First-principles data

1. Si4C [Imm2], Bi substituting for Si (site 2 of 5), 1 in 40: DFT-LDA (remark: doubtful: it includes the strain energy of another functional's geometry) energy of substitution 3.3 eV
2. InCu2Ni [#123], Sn substituting for In, 1 of 8 replaced: MS-B86bl (remark: doubtful: it includes the strain energy of another functional's geometry) energy of substitution -0.2 eV
3. rock-salt SnTe [Fm-3m], N substituting for Te, 1 in 16: HSE06 hybrid DFT (remark: doubtful: it includes the strain energy of another functional's geometry) energy of substitution 2.6 eV
4. NiBa2SbO6 [#225], Sn substituting for Sb, 1 of 4 replaced: r2SCAN meta-GGA (remark: doubtful) energy of substitution 0.3 eV
5. wurtzite aluminum nitride, Bi substituting for Al, 1 of 36 replaced: r2SCAN meta-GGA energy of substitution 7.7 eV
6. Co7Zr4Ge6 [#229], Ga substituting for Co (6-fold site), 1 of 14 replaced: MACE-MPA-0 (machine-learned potential) energy of substitution 1.6 eV
7. VPt3 [Pm-3m], Fe substituting for Pt, 1 in 24: DFT (PBEsol) (remark: doubtful) energy of substitution 0.0 eV
8. Cu2MgSiS2Se2 [#42], In substituting for Si, 1 of 4 replaced: DFT-LDA (remark: doubtful: it includes the strain energy of another functional's geometry) energy of substitution 0.6 eV
9. In2Ga2As3Sb [Fmm2], Si substituting for Sb, 1 in 4: SOGGA energy of substitution 0.8 eV
10. Al3InPd4La2 [#21], Fe substituting for Al (5-fold site), 1 of 9 replaced: r2SCAN meta-GGA energy of substitution 1.9 eV
11. Mo3B2 [#127], Ga substituting for Mo (6-fold site), 1 of 18 replaced: r2SCAN meta-GGA energy of substitution 2.3 eV
12. stannite Cu2HgSiTe4 [I-42m], W substituting for Hg, 1 in 4: r2SCAN meta-GGA energy of substitution 3.4 eV
13. RuO2 [Pa-3], Hf substituting for Ru, 1 in 8: DFT (PBEsol) energy of substitution -5.6 eV
14. Ge5Si3C6 [#8], Al substituting for Si (site 3 of 3), 1 of 9 replaced: DFT (PBEsol) energy of substitution 0.3 eV
15. La2Rh3CuAl4 [P-4m2], Mn substituting for Rh (4-fold site), 1 in 12: DFT (PBEsol) energy of substitution 2.1 eV
16. Sn2CuS4 [#141], Cd substituting for Cu, 1 of 4 replaced: DFT (PBEsol) energy of substitution 0.2 eV
17. Sn2Ir [#225], Co substituting for Ir, 1 of 8 replaced: r2SCAN meta-GGA energy of substitution 1.1 eV
18. delafossite CuAlO2 [R-3m], Zr substituting for Cu, 1 in 16: r2SCAN meta-GGA energy of substitution 0.7 eV
19. stishovite (SiO2) [P42/mnm], Se substituting for Si, 1 in 8: DFT-LDA energy of substitution 8.7 eV
20. Sn2CoTa6 [#157], Pb substituting for Sn, 1 of 6 replaced: PET-MAD-S 1.6 (machine-learned potential) energy of substitution 1.1 eV
21. In5PtCa [#123], Zn substituting for Pt, 1 of 4 replaced: DFT (PBEsol) energy of substitution 1.9 eV
22. BaSbAs2 [#12], In substituting for Sb, 1 of 8 replaced: DFT-LDA (remark: doubtful: it includes the strain energy of another functional's geometry) energy of substitution 0.4 eV
23. Ir3Fe [#221], In substituting for Ir, 1 of 24 replaced: MACE-MPA-0 (machine-learned potential) energy of substitution 0.7 eV
24. Sc3SiTe2 [#12], Sn substituting for Si, 1 of 6 replaced: r2SCAN meta-GGA energy of substitution 0.4 eV
25. chalcopyrite zinc germanium phosphide, Nb substituting for Zn, 1 of 8 replaced: r2SCAN meta-GGA (remark: doubtful) energy of substitution 1.6 eV
26. IrSbTe [#198], Si substituting for Sb, 1 of 8 replaced: DFT (PBEsol) (remark: doubtful) energy of substitution 0.7 eV
27. In3GaSe4 [R3m], Br substituting for Se (site 3 of 4), 1 in 16: HSE06+D3(BJ) (remark: doubtful: it includes the strain energy of another functional's geometry) energy of substitution 0.9 eV
28. Sn4Cu3AgCa2 [#21], Y substituting for Ca, 1 of 6 replaced: r2SCAN meta-GGA energy of substitution -0.3 eV
29. Mo2TlO2Cl7 [#2], Sb substituting for Mo (5-fold site), 1 of 8 replaced: HSE06 hybrid DFT (remark: doubtful: it includes the strain energy of another functional's geometry) energy of substitution 3.6 eV
30. Sb2AsS2 [#12], Mn substituting for Sb (3-fold site), 1 of 12 replaced: DFT-LDA (remark: doubtful: it includes the strain energy of another functional's geometry) energy of substitution 1.5 eV
31. AuKRbSb [#38], Te substituting for Sb (10-fold site), 1 of 8 replaced: HSE06 hybrid DFT energy of substitution 0.0 eV
32. BiZnPd5 [#123], Sb substituting for Bi, 1 of 4 replaced: DFT (PBEsol) energy of substitution -0.7 eV